First-principles data

According to PBEsol, a nanosheet of TeI has an ionization potential of 5.37 eV. According to rVV10, a nanosheet of WS2 (ε_biax = +1.5% in plane) has an ionization potential of 5.75 eV. According to PBE+D3(BJ), a nanosheet of Ge2CO2 (ε_biax = +3% in plane) has an ionization potential of 7.47 eV. At the PBE0@PBE level, a nanosheet of Sb2S3 (ε_biax = +1.5% in plane) shows an ionization potential of 6.07 eV. According to r²SCAN, a nanosheet of Sb2Te3 has an ionization potential of 5.07 eV. According to PBEsol, a nanosheet of BiSbSe3 (ε_biax = +4.8% in plane) has an ionization potential of 5.89 eV. At the r2SCAN+rVV10 level, a nanosheet of Hf2ZrTi2S10 shows an ionization potential of 6.40 eV. At the HSE06 level, a sheet of MoS2 (+1% biaxial strain in its plane) shows an ionization potential of 6.40 eV. According to LDA, a nanosheet of GeBi2Te4 has an ionization potential of 5.33 eV. At the LDA level, a nanosheet of HfZrSn2Se8 (lattice fixed to that of HfZrSn2S8) shows an ionization potential of 5.70 eV. According to PBE, a sheet of GeSe has an ionization potential of 4.48 eV. According to PBE, a nanosheet of Ge2S3Se (remark: doubtful) has an ionization potential of 5.88 eV. At the PBEsol level, a nanosheet of Bi3AsSeSTe4 (lattice fixed to that of Bi3SbSeSTe4) (remark: doubtful) shows an ionization potential of 5.27 eV. According to HSE06, a sheet of CrSiTe3 has an ionization potential of 5.38 eV. According to PBE, a nanosheet of InSbTe2Se (remark: doubtful) has an ionization potential of 5.47 eV. At the PBE level, a nanosheet of SnGeSe2 (uniaxial Δa/a0 = +2%, with a the shortest lattice vector) (remark: doubtful) shows an ionization potential of 4.83 eV. At the RPBE level, a nanosheet of TiSnS4 (lattice fixed to that of ZrSnS4) shows an ionization potential of 6.54 eV. According to LDA, a sheet of Sn2S3Se (remark: doubtful: the cells may differ in a second way, such as a distortion that only some of them made, so their differences needn't come from the stated change) has an ionization potential of 6.67 eV. At the HSE06 level, a sheet of Bi4Sb2Te9 (+1% biaxial strain in its plane) shows an ionization potential of 5.50 eV. At the HSE06 level, a nanosheet of ZnBiSbTe4 shows an ionization potential of 4.99 eV. At the PBEsol level, a nanosheet of SnO (ε_biax = +1% in plane) shows an ionization potential of 5.45 eV. According to PBEsol, a sheet of SnSe2 (+3% biaxial strain in its plane) has an ionization potential of 6.25 eV. At the PBE level, a nanosheet of BaPbSn2F8 shows an ionization potential of 6.02 eV. According to WC, a nanosheet of In2SeS has an ionization potential of 6.16 eV. At the r²SCAN level, a nanosheet of V2MoO8 (uniaxial Δa/a0 = +0.5%, with a the shortest lattice vector) (remark: doubtful) shows an ionization potential of 8.72 eV. According to HSE06, a nanosheet of Bi2S3 has an ionization potential of 6.84 eV. According to r²SCAN, a nanosheet of Ti2S3Se has an ionization potential of 6.41 eV. According to PBEsol, a nanosheet of SnS (ε_biax = +1.5% in plane) has an ionization potential of 4.59 eV. According to HSE03, a nanosheet of Ga2Te2ClI (ε_biax = +1.5% in plane) (remark: doubtful) has an ionization potential of 6.61 eV. At the LDA level, a sheet of ScBiSe2Te (remark: doubtful) shows an ionization potential of 6.36 eV. At the PBE level, a nanosheet of ZrSn3S8 shows an ionization potential of 6.64 eV. At the RPBE level, a nanosheet of MgPbO2 (ε_biax = +1.5% in plane) (remark: doubtful) shows an ionization potential of 4.45 eV.